Formula; Symmetry; System; Functional; Remark; Ionization energy [eV]; experiment
(11-20)-oriented CuPt-type InGaP2 surface; -; 6.1 Å slab; PBE0@PBE; -; 6.05; -
(100)-oriented GeSiO4 surface; No. 31; 8.3 Å slab; HSE06@PBE; -; 8.30; -
(110)-oriented SrCaOsH6 surface; No. 216; 5.2 Å slab; r2SCAN; -; 3.93; -
(010)-oriented GaAl2PAs2 surface; No. 44; 12.0 Å slab; PBE+SOC; -; 5.25; -
(100)-oriented theta-aluminium oxide surface; -; 17.3 Å slab; PBEsol+D3(BJ); -; 6.95; -
(010)-oriented Rb2Cs2Se3S3 surface; No. 8; 8.0 Å slab; LDA; -; 4.34; -
SiSn; R-3m; (0001) surface, 13.7 Å film, hydrogen-capped; PBEsol; -; 4.54; -
(100)-oriented Cd3SSe2 surface; No. 119; 8.6 Å slab; r2SCAN+D3(BJ); -; 6.04; -
(100)-oriented KLiZnS2 surface; No. 119; 3.9 Å slab; PBE; -; 4.86; -
WMoSe4; C2/m; sheet, 2 layers; r2SCAN+D3(BJ); -; 5.25; -
(001)-oriented tetragonal zinc difluoride surface; -; 7.9 Å slab; PBE; -; 7.67; -
(010)-oriented GaAl2Sb3 surface; No. 44; 6.5 Å slab; HSE06; -; 5.06; -
w-BN; P63mc; (11-20) surface, 10.2 Å film; PBEsol; -; 6.74; -
(10-10)-oriented hexagonal trisodium bismuthide surface; No. 194; 4.7 Å slab; HSE06; -; 3.01; -
HfSSe; P2/m; sheet, 2 layers; HSE06@PBE; -; 6.26; -
(110)-oriented 3C-gallium(III) phosphide surface; -; 9.6 Å slab; PBEsol; -; 5.31; ionisation energy 5.98 eV (single crystal, (110) face, 1x1 surface)
(010)-oriented Cs4PdNiSb4 surface; No. 12; 15.1 Å slab; PBE; doubtful: the cells may differ in a second way, such as a distortion that only some of them made, so their differences needn't come from the stated change; 2.51; -
Sc2CO; P-6m2; (11-20) surface, 7.5 Å film; PBEsol; -; 2.92; -
HfC (hafnium monocarbide); No. 194; (0001) face, 11.6 Å slab; PBEsol; -; 4.11; -
(010)-oriented Zn4S3Se surface; No. 8; 3.9 Å slab; LDA; -; 6.38; -
zinc-blende GaAs; F-43m; (110) surface, 10.2 Å film; HSE06@PBE; -; 5.28; ionisation energy 5.5 eV (zinc blende, single crystal, (110) face, cleaved in UHV)
α-mercury(II) iodide; -; ultrathin sheet, 2-layer-thick film; PBE+D3(BJ); -; 5.99; -
(010)-oriented Al6As2PSb3 surface; No. 8; 18.7 Å slab; PBE; -; 4.82; -
MgSiO3 (magnesium metasilicate); No. 12; (100) face, 5.2 Å slab; WC; -; 6.39; -